DFT results

Calculations on Ac₄IrBr₅ (space group Immm, no. 71) with r2SCAN+rVV10 yield an interband ε_2 at 0.5 eV of 8.0, an interband ε_2 at 0.75 eV of 4.9, an interband ε_2 at 1 eV of 8.2, an interband ε_2 at 1.25 eV of 6.8, an interband ε_2 at 1.5 eV of 3.2 and an interband ε_2 at 2 eV of 3.2. With r2SCAN meta-GGA, we obtain for Pd₂Pt₈Al (space group Immm, no. 71) an interband ε_2 at 0.5 eV of 162, an interband ε_2 at 0.75 eV of 98, an interband ε_2 at 1 eV of 70, an interband ε_2 at 1.25 eV of 52, an interband ε_2 at 1.5 eV of 39 and an interband ε_2 at 2 eV of 24. With r2SCAN meta-GGA, we obtain for Ca3Ni7Al2 (space group R-3m) an interband ε_2 at 3 eV of 8.1 and an interband ε_2 at 5 eV of 4.7. Calculations on ScPdCuGa (space group F-43m) with r2SCAN meta-GGA yield an interband ε_2 at 0.5 eV of 74, an interband ε_2 at 0.75 eV of 33, an interband ε_2 at 1 eV of 14, an interband ε_2 at 1.25 eV of 30, an interband ε_2 at 1.5 eV of 26 and an interband ε_2 at 2 eV of 9.6. Calculations on Y₂Se (space group Cmcm, no. 63) with r2SCAN+rVV10 yield an interband ε_2 at 3 eV of 6.8 and an interband ε_2 at 5 eV of 6.3. With r2SCAN meta-GGA, we obtain for Ni₃CuGe (space group Cmcm, no. 63) an interband ε_2 at 3 eV of 10 and an interband ε_2 at 5 eV of 8.1. With r2SCAN meta-GGA, we obtain for LaYMg₆ (space group P6̄m2, no. 187) an interband ε_2 at 0.5 eV of 94, an interband ε_2 at 0.75 eV of 56, an interband ε_2 at 1 eV of 31, an interband ε_2 at 1.25 eV of 26, an interband ε_2 at 1.5 eV of 26 and an interband ε_2 at 2 eV of 19. With r2SCAN meta-GGA, we obtain for PdAuBi₂ (space group P3̄m1, no. 164) an interband ε_2 at 3 eV of 11 and an interband ε_2 at 5 eV of 5.8. Calculations on SrLaMg₁₀ (space group Pmmm, no. 47) with r2SCAN meta-GGA yield an interband ε_2 at 3 eV of 7.1 and an interband ε_2 at 5 eV of 1.7. With r2SCAN meta-GGA, we obtain for HfRu₄Al₃ (space group Pmmm, no. 47) an interband ε_2 at 0.5 eV of 41, an interband ε_2 at 0.75 eV of 32, an interband ε_2 at 1 eV of 20, an interband ε_2 at 1.25 eV of 15, an interband ε_2 at 1.5 eV of 11 and an interband ε_2 at 2 eV of 8.1. Calculations on MgPd₅Cu₄ (space group P4/mmm, no. 123) with r2SCAN meta-GGA yield an interband ε_2 at 3 eV of 9.5 and an interband ε_2 at 5 eV of 5.7. With r2SCAN meta-GGA, we obtain for Y5Ag4Al (space group P4/mmm) an interband ε_2 at 3 eV of 8.1 and an interband ε_2 at 5 eV of 4.5. Calculations on CaPd₇Te₂ (space group I4/mmm, no. 139) with r2SCAN meta-GGA yield an interband ε_2 at 3 eV of 9.6 and an interband ε_2 at 5 eV of 5.8. Calculations on LaIn₂Bi₂ (space group Cmcm, no. 63) with r2SCAN+rVV10 yield an interband ε_2 at 0.5 eV of 114, an interband ε_2 at 0.75 eV of 59, an interband ε_2 at 1 eV of 47, an interband ε_2 at 1.25 eV of 39, an interband ε_2 at 1.5 eV of 39 and an interband ε_2 at 2 eV of 27. With r2SCAN meta-GGA, we obtain for vanadium aluminum carbide MAX phase an interband ε_2 at 0.5 eV of 37, an interband ε_2 at 0.75 eV of 25, an interband ε_2 at 1 eV of 23, an interband ε_2 at 1.25 eV of 20, an interband ε_2 at 1.5 eV of 18 and an interband ε_2 at 2 eV of 14. Calculations on Mg₂InBi₂ (space group P4/mbm, no. 127) with r2SCAN+rVV10 yield an interband ε_2 at 3 eV of 16 and an interband ε_2 at 5 eV of 3.8. Calculations on LaPd4Se2 (space group P42/mnm) with r2SCAN meta-GGA yield an interband ε_2 at 3 eV of 12 and an interband ε_2 at 5 eV of 6.3. Calculations on LaAuGa₂ (space group Cmcm, no. 63) with r2SCAN meta-GGA yield an interband ε_2 at 3 eV of 15 and an interband ε_2 at 5 eV of 7.2. With r2SCAN meta-GGA, we obtain for Mg₁₄ZnSn (space group P6̄m2, no. 187) an interband ε_2 at 0.5 eV of 171, an interband ε_2 at 0.75 eV of 113, an interband ε_2 at 1 eV of 70, an interband ε_2 at 1.25 eV of 52, an interband ε_2 at 1.5 eV of 33 and an interband ε_2 at 2 eV of 13. With r2SCAN meta-GGA, we obtain for Ba₂Pt₃Si₅ (space group Ibam, no. 72) an interband ε_2 at 3 eV of 10 and an interband ε_2 at 5 eV of 7.6. With r2SCAN meta-GGA, we obtain for Ba2Pd4InGe (space group P-3m1) an interband ε_2 at 0.5 eV of 34, an interband ε_2 at 0.75 eV of 13, an interband ε_2 at 1 eV of 12, an interband ε_2 at 1.25 eV of 12, an interband ε_2 at 1.5 eV of 9.2 and an interband ε_2 at 2 eV of 7.8. With r2SCAN meta-GGA, we obtain for MgAgAu₂Zn₂ (space group P3̄m1, no. 164) an interband ε_2 at 3 eV of 6.3 and an interband ε_2 at 5 eV of 3.5. With r2SCAN meta-GGA, we obtain for Sr₂Ag₄ZnSn₃ (space group P4̄m2, no. 115) an interband ε_2 at 3 eV of 7.1 and an interband ε_2 at 5 eV of 4.9. Calculations on VCr₂B₆ (space group P6/mmm, no. 191) with r2SCAN meta-GGA yield an interband ε_2 at 0.5 eV of 58, an interband ε_2 at 0.75 eV of 59, an interband ε_2 at 1 eV of 52, an interband ε_2 at 1.25 eV of 31, an interband ε_2 at 1.5 eV of 29 and an interband ε_2 at 2 eV of 22. Calculations on La₂PtAg (space group P2₁/m, no. 11) with r2SCAN meta-GGA yield an interband ε_2 at 3 eV of 9.8 and an interband ε_2 at 5 eV of 6.4. With r2SCAN meta-GGA, we obtain for Ca₃LaIr (space group C2/m, no. 12) an interband ε_2 at 0.5 eV of 51, an interband ε_2 at 0.75 eV of 39, an interband ε_2 at 1 eV of 31, an interband ε_2 at 1.25 eV of 22, an interband ε_2 at 1.5 eV of 17 and an interband ε_2 at 2 eV of 7.9. With r2SCAN meta-GGA, we obtain for CaIrZn₁₁ (space group C2/m, no. 12) an interband ε_2 at 3 eV of 14 and an interband ε_2 at 5 eV of 5.8. With r2SCAN meta-GGA, we obtain for ScZrAg₆ (space group C2/m, no. 12) an interband ε_2 at 3 eV of 9.4 and an interband ε_2 at 5 eV of 7.5. Calculations on LaNi₂Pt (space group R3̄m, no. 166) with r2SCAN meta-GGA yield an interband ε_2 at 3 eV of 13 and an interband ε_2 at 5 eV of 7.4. Calculations on La3Sc (space group I4/mmm) with r2SCAN meta-GGA yield an interband ε_2 at 3 eV of 8.4 and an interband ε_2 at 5 eV of 3.9. With r2SCAN meta-GGA, we obtain for Rh₂PtSn (space group P4/mmm, no. 123) an interband ε_2 at 3 eV of 18 and an interband ε_2 at 5 eV of 6.8. With r2SCAN meta-GGA, we obtain for Sc2Ni2Sn (space group Immm) an interband ε_2 at 3 eV of 13 and an interband ε_2 at 5 eV of 8.3.